DFT results

formula, system, theory, remark, "core-level C 1s binding energy (from the vacuum level of the adsorbate-free surface, calibrated to one measured line) [eV]"
a-InGaZnO4 (6.9 OH/nm²), "C atom (in CH3; bonded to 3 H, and to Ga of the surface) of reacted GaMe3 (split into C2H6Ga (on O) and CH3 (on Ga)), surface concentration Γ = 0.86 nm⁻²", HSE06 ΔSCF on r²SCAN+rVV10 geometries, "its lab check passed, but had no case like this; one small patch, and a learned potential made the glass; the surface is metastable, as it has a lower form; other products may be lower", 288.40